Within r2SCAN+rVV10, an F atom (bonded to C; one of 6 alike) of intact adsorbed hexafluoroacetylacetone (enol) on clean NiSi(010) (Pnma setting, b the shortest axis) (areal coverage of 0.89 per square nanometer) (remark: the thin slab distorts; the surface is metastable, as it has a lower form) is found to have a d_F-C of 1.34 Å and a vertical offset Δz from the highest non-H atom of the pre-adsorption surface of 3.2 Å.